First-principles data

r²SCAN+rVV10 run on Na₄In₂H (space group No. 65) finished: least plasma energy over polarisations = 3.72 eV, share of sunlight that a flat surface absorbs = 52 %, plasmonic quality −ε1/ε2 at 633 nm = 0.00, reflectance at 633 nm = 33 %, transmittance of daylight through a film 10 nm thick = 37 %, contrast of the reflectance between polarisations at 633 nm = 45 points
r²SCAN+rVV10 run on LiBa₂Sb₃ (space group No. 107) finished: least plasma energy over polarisations = 0.43 eV, share of sunlight that a flat surface absorbs = 47 %, plasmonic quality −ε1/ε2 at 1064 nm = 2.93, reflectance at 1064 nm = 69 %, transmittance of daylight through a film 10 nm thick = 71 %, contrast of the reflectance between polarisations at 1064 nm = 65 points
DFT (PBEsol) run on Y₃Al₂ (space group No. 127), wavelength: 633, thickness: 10 finished: least plasma energy over polarisations = 2.13 eV, reflectance at 633 nm = 46 %, plasmonic quality −ε1/ε2 at 633 nm = 0.14, lightness L* = 70, redness a* = 5, yellowness b* = -1
r2SCAN meta-GGA run on Ca₃Pd₂PtP₃ (space group No. 189), wavelength: 865, thickness: 10 finished: least plasma energy over polarisations = 2.42 eV, width of the clear window above the lowest plasmon = 0.00 eV, reflectance at 865 nm = 55 %, plasmonic quality −ε1/ε2 at 865 nm = 1.01, lightness L* = 74, redness a* = 1
r2SCAN meta-GGA run on CaSn (space group No. 63) finished: least plasma energy over polarisations = 2.29 eV, share of sunlight that a flat surface absorbs = 59 %, plasmonic quality −ε1/ε2 at 555 nm = 0.00, reflectance at 555 nm = 47 %, transmittance of daylight through a film 10 nm thick = 23 %, contrast of the reflectance between polarisations at 555 nm = 24 points
r2SCAN meta-GGA run on AcTh₂BiSb₂ (space group No. 164), wavelength: 633, thickness: 10 finished: least plasma energy over polarisations = 3.90 eV, width of the clear window above the lowest plasmon = 0.00 eV, reflectance at 633 nm = 31 %, plasmonic quality −ε1/ε2 at 633 nm = 0.00, lightness L* = 65, redness a* = -1
DFT (PBEsol) run on CaIr₂Si₂ (space group No. 139), wavelength: 800, thickness: 10 finished: least plasma energy over polarisations = 4.15 eV, ratio of the second-greatest to the greatest of the three principal plasma energies = 0.81, reflectance at 800 nm = 55 %, plasmonic quality −ε1/ε2 at 800 nm = 0.00, lightness L* = 74, redness a* = -4
DFT (PBEsol) run on Pd₅HgSe (space group No. 123), wavelength: 633, thickness: 10 finished: least plasma energy over polarisations = 2.89 eV, reflectance at 633 nm = 63 %, plasmonic quality −ε1/ε2 at 633 nm = 0.32, lightness L* = 83, redness a* = 0.00, yellowness b* = 6
DFT (PBE) run on MgPt₄Al₄ (space group No. 139), wavelength: 633, thickness: 10 finished: least plasma energy over polarisations = 2.00 eV, reflectance at 633 nm = 63 %, plasmonic quality −ε1/ε2 at 633 nm = 0.43, lightness L* = 83, redness a* = -2, yellowness b* = 5
DFT (PBEsol) run on NaTiTaS4 (space group P2/m), wavelength: 633, thickness: 10 finished: least plasma energy over polarisations = 0.99 eV, reflectance at 633 nm = 41 %, plasmonic quality −ε1/ε2 at 633 nm = 0.00, lightness L* = 61, redness a* = 10, yellowness b* = 21
r2SCAN meta-GGA run on YRuAsO (space group No. 129), wavelength: 633, thickness: 10 finished: least plasma energy over polarisations = 0.40 eV, reflectance at 633 nm = 44 %, plasmonic quality −ε1/ε2 at 633 nm = 0.00, lightness L* = 74, redness a* = -5, yellowness b* = 6
r2SCAN meta-GGA run on Ac₂IrTl₄In₄ (space group No. 123), wavelength: 633, thickness: 10 finished: least plasma energy over polarisations = 2.74 eV, reflectance at 633 nm = 70 %, plasmonic quality −ε1/ε2 at 633 nm = 0.68, lightness L* = 85, redness a* = 1, yellowness b* = 8
DFT (PBEsol) run on NiSiTe (space group No. 216), wavelength: 633, thickness: 10 finished: least plasma energy over polarisations = 2.26 eV, ratio of the second-greatest to the greatest of the three principal plasma energies = 1, reflectance at 633 nm = 68 %, plasmonic quality −ε1/ε2 at 633 nm = 0.34, lightness L* = 85, redness a* = -1
DFT (PBEsol) run on CaRhO₃ (space group No. 63), wavelength: 633, thickness: 10 finished: least plasma energy over polarisations = 0.34 eV, reflectance at 633 nm = 30 %, plasmonic quality −ε1/ε2 at 633 nm = 0.00, lightness L* = 62, redness a* = -1, yellowness b* = 0.00
r²SCAN+rVV10 run on Ba2TaS4 (space group I4/mmm) finished: least plasma energy over polarisations = 1.97 eV, share of sunlight that a flat surface absorbs = 70 %, plasmonic quality −ε1/ε2 at 633 nm = 0.00, reflectance at 633 nm = 22 %
r²SCAN+rVV10 run on BaMg2PbSn (space group P4/nmm), wavelength: 633, thickness: 10 finished: least plasma energy over polarisations = 0.64 eV, ratio of the second-greatest to the greatest of the three principal plasma energies = 1, reflectance at 633 nm = 43 %, plasmonic quality −ε1/ε2 at 633 nm = 0.00, lightness L* = 75, redness a* = -3
DFT (PBEsol) run on HfVP (space group No. 139), wavelength: 450, thickness: 10 finished: least plasma energy over polarisations = 3.51 eV, reflectance at 450 nm = 57 %, plasmonic quality −ε1/ε2 at 450 nm = 0.25, lightness L* = 80, redness a* = 0.00, yellowness b* = 0.00
r2SCAN meta-GGA run on Y₃AsS₂ (space group No. 71) finished: least plasma energy over polarisations = 5.39 eV, share of sunlight that a flat surface absorbs = 39 %, transmittance of daylight through a film 200 nm thick = 7 %
r2SCAN meta-GGA run on Li₂MgPb₃ (space group No. 123) finished: least plasma energy over polarisations = 8.78 eV, share of sunlight that a flat surface absorbs = 10 %, plasmonic quality −ε1/ε2 at 633 nm = 7.62, reflectance at 633 nm = 95 %, transmittance of daylight through a film 10 nm thick = 46 %, contrast of the reflectance between polarisations at 633 nm = 1 points
r2SCAN meta-GGA run on rocksalt hafnium mononitride, wavelength: 633, thickness: 10 finished: least plasma energy over polarisations = 9.33 eV, width of the clear window above the lowest plasmon = 0.13 eV, reflectance at 633 nm = 96 %, plasmonic quality −ε1/ε2 at 633 nm = 10.89, lightness L* = 97, redness a* = -1
r2SCAN meta-GGA run on Na2Li2Cu4S5 (space group I-4m2) finished: least plasma energy over polarisations = 0.77 eV, share of sunlight that a flat surface absorbs = 68 %, ratio of the second-greatest to the greatest of the three principal plasma energies = 1
r²SCAN+D3 run on barium pernitride (space group No. 62) finished: least plasma energy over polarisations = 3.25 eV, share of sunlight that a flat surface absorbs = 30 %
DFT (PBEsol) run on Li₆NiZn₂Si₃ (space group No. 44), wavelength: 555, thickness: 10 finished: least plasma energy over polarisations = 4.37 eV, ratio of the second-greatest to the greatest of the three principal plasma energies = 0.95, width of the clear window above the lowest plasmon = 0.00 eV, reflectance at 555 nm = 40 %, plasmonic quality −ε1/ε2 at 555 nm = 0.00, lightness L* = 69
r2SCAN meta-GGA run on Cu2H (space group P-3m1) finished: least plasma energy over polarisations = 6.00 eV, share of sunlight that a flat surface absorbs = 38 %, ratio of the second-greatest to the greatest of the three principal plasma energies = 0.74
r2SCAN meta-GGA run on Ag₂Ta₃TeS₆ (space group No. 38) finished: least plasma energy over polarisations = 1.79 eV, share of sunlight that a flat surface absorbs = 64 %, transmittance of daylight through a film 200 nm thick = 0.0 %
DFT (PBE) run on PtGaSi (space group Pnma), wavelength: 633, thickness: 10 finished: least plasma energy over polarisations = 5.94 eV, reflectance at 633 nm = 53 %, plasmonic quality −ε1/ε2 at 633 nm = 0.34, lightness L* = 75, redness a* = 4, yellowness b* = 0.00
DFT (PBEsol) run on CaMgPb2 (space group P4/mmm), wavelength: 532, thickness: 10 finished: least plasma energy over polarisations = 6.32 eV, ratio of the second-greatest to the greatest of the three principal plasma energies = 1, reflectance at 532 nm = 63 %, plasmonic quality −ε1/ε2 at 532 nm = 0.82, lightness L* = 85, redness a* = 3
r2SCAN meta-GGA run on CaIrB (space group No. 187) finished: least plasma energy over polarisations = 2.75 eV, share of sunlight that a flat surface absorbs = 47 %, plasmonic quality −ε1/ε2 at 633 nm = 0.00, reflectance at 633 nm = 30 %, transmittance of daylight through a film 10 nm thick = 36 %, contrast of the reflectance between polarisations at 633 nm = 8 points
r2SCAN meta-GGA run on Nb₃Mo₄Pd (space group No. 229), wavelength: 633, thickness: 10 finished: least plasma energy over polarisations = 5.81 eV, reflectance at 633 nm = 66 %, plasmonic quality −ε1/ε2 at 633 nm = 0.42, lightness L* = 82, redness a* = 3, yellowness b* = 2
r2SCAN meta-GGA run on Ac2PI (space group R-3m), wavelength: 633, thickness: 10 finished: least plasma energy over polarisations = 1.25 eV, reflectance at 633 nm = 48 %, plasmonic quality −ε1/ε2 at 633 nm = 0.56, lightness L* = 60, redness a* = 16, yellowness b* = 27
r2SCAN meta-GGA run on Ni₃GaAl₃Si₂ (space group No. 119) finished: least plasma energy over polarisations = 6.47 eV, share of sunlight that a flat surface absorbs = 31 %, plasmonic quality −ε1/ε2 at 633 nm = 1.35, reflectance at 633 nm = 62 %, transmittance of daylight through a film 10 nm thick = 59 %
r2SCAN meta-GGA run on Na₈PdBi₇Sb₂ (space group No. 6), wavelength: 633, thickness: 10 finished: least plasma energy over polarisations = 0.69 eV, ratio of the second-greatest to the greatest of the three principal plasma energies = 0.87, width of the clear window above the lowest plasmon = 0.00 eV, reflectance at 633 nm = 66 %, plasmonic quality −ε1/ε2 at 633 nm = 2.25, lightness L* = 84